Calculated properties

B2GP-PLYP-D3(BJ)//ωB97X-D3(BJ) predicts that the gas-phase dissociation GaCl2(OSiMe3) → GaCl2 + OSiMe3 (remark: not checked against measurements) has a bond dissociation energy at 0 K of 4.58 eV. r2SCAN-D4//ωB97X-D3(BJ) predicts that the reaction ZrCl(OH)2(g) → Zr(OH)2(g) + Cl(g) (remark: not checked against measurements; a ground state's spin is unsure) has a bond dissociation energy at 0 K of 5.46 eV. B2GP-PLYP-D3(BJ)//ωB97X-D3(BJ) gives the reaction CHF2CF2CH2F(g) → CH2FCF2(g) + CHF2(g) (parent molecule: 1,1,2,2,3-pentafluoropropane) (remark: not checked against measurements) a bond dissociation energy at 0 K of 3.83 eV. ωB97M-V//ωB97X-D3(BJ) gives the gas-phase dissociation Sn(allyl)Cl3 → Sn(allyl)Cl2 + Cl (remark: not checked against measurements) a bond dissociation energy at 0 K of 3.64 eV. B2GP-PLYP-D3(BJ)//ωB97X-D3(BJ) predicts that the gas-phase dissociation FeCpCl(CO)2 → FeCp(CO)2 + Cl (remark: not checked against measurements; spin-contaminated) has a bond dissociation energy at 0 K of 2.78 eV. PBE0-D3(BJ)//ωB97X-D3(BJ) predicts that the gas-phase dissociation SiH2MeCl → SiH2Me + Cl (remark: not checked against measurements) has a bond dissociation energy at 0 K of 4.70 eV. r2SCAN-D4//ωB97X-D3(BJ) gives the gas-phase dissociation GaH2(NEt2) → GaH2 + NEt2 (remark: not checked against measurements) a bond dissociation energy at 0 K of 3.16 eV. B2GP-PLYP-D3(BJ)//ωB97X-D3(BJ) predicts that the reaction W(CO)(NO)(g) → W(NO)(g) + CO(g) (remark: not checked against measurements; spin-contaminated; a ground state's spin is unsure) has a bond dissociation energy at 0 K of 1.91 eV. PBE0-D3(BJ)//ωB97X-D3(BJ) gives the gas-phase dissociation EtSH → C2H5 + SH (parent molecule: ethanethiol) (remark: not checked against measurements) a bond dissociation energy at 0 K of 3.06 eV. r2SCAN-D4//ωB97X-D3(BJ) gives the gas-phase dissociation InMe2(dmae) → InMe(dmae) + CH3 (dmae: 2-dimethylaminoethoxo) (remark: not checked against measurements) a bond dissociation energy at 0 K of 2.46 eV. ωB97M-V//ωB97X-D3(BJ) gives the gas-phase dissociation AlH2Br → AlH2 + Br (remark: not checked against measurements) a bond dissociation energy at 0 K of 4.43 eV. PBE0-D3(BJ)//ωB97X-D3(BJ) predicts that the gas-phase dissociation pyridine → C5H4N (SMILES [c]1ccncc1) + H (remark: not checked against measurements) has a bond dissociation energy at 0 K of 4.62 eV.